Calculated properties

cubic IrInSn (space group F-43m, No. 216) by r2SCAN → cell volume per atom 21 Å^3/atom